Computed values

α-quartz SiO2(0001) with 9.7 geminal silanols per nm² after substituting Cl for 6.3 OH per nm², one impact of a neutral 50 eV Ar atom, incidence: normal, impact parameters: 1.52 Å (Cl, 0.7 Å above origin) and 1.33 Å (O, 2.2 Å below origin), slab temperature: 0 K, depth origin: topmost host atom, positive downward; r2SCAN molecular dynamics (remark: the total energy wasn't well conserved; one trajectory, not a mean); increase in potential energy at t = 0.8 fs -0.01 eV; increase in potential energy at t = 5 fs 0.04 eV; increase in potential energy at t = 9.2 fs 0.57 eV; increase in potential energy at t = 13.4 fs 3.09 eV; increase in potential energy at t = 17.7 fs 7.90 eV; increase in potential energy at t = 22.2 fs 8.43 eV